First-principles data

When interstitial O in amorphous In-Zn oxide (In:Zn = 1:2) (at a site where it rests at charge 0 as a peroxide ion, with O bonded to In at 2.23 Å, In at 2.32 Å, and O bonded to In at 2.19 Å, In at 2.29 Å, In at 2.41 Å) is calculated with HSE06 (relaxed in HSE06) (remark: a learned potential made the glass; not checked against measurements, and a related check on crystals missed; one site in one model), the effective electron–electron correlation energy U is -0.66 eV. We ran DFT (r2SCAN) on N on O's site in amorphous In-Ga-Zn oxide (In:Ga:Zn = 1:3:2) (at an O site originally bonded to Ga at 1.85 Å, In at 2.06 Å, In at 2.12 Å, Zn at 2.47 Å) (remark: a learned potential made the glass; not checked against measurements, and a related check on crystals missed; a single hole may be bound too weakly; one site in one model) and found that its effective electron–electron correlation energy U is 0.92 eV. When a •O=Hf2 center near the interface of a-HfO2 with single-layer MoS2 (z = 1.2 Å into amorphous HfO2, with z = 0 at interface 1) is calculated with TASK (remark: one site in one model; the same calculation in HSE06 missed its lab check), the effective correlation energy U_eff at charge state 0 is -0.19 eV. When a onefold-coordinated O atom bonded to a single Al near the interface of amorphous Al2O3 on monolayer MoS2 (z = 0.3 Å into amorphous Al2O3, with z = 0 at interface 2) is calculated with TASK (remark: one site in one model; a nearby site is lower; a lower state of another sort isn't counted; includes a wider rearrangement of the stack; the carrier is trapped on other atoms nearby; not converged with the cell's size; the same calculation in HSE06 missed its lab check), the effective correlation energy U_eff at charge state 0 is -0.58 eV.